Computed values

Calculations on tetragonal Fe3Pd4Si in I4/mmm with AM05 (remark: not the ground state; doubtful) yield a density of states within about 0.4 eV of the Fermi level of 1.229 states/eV per atom.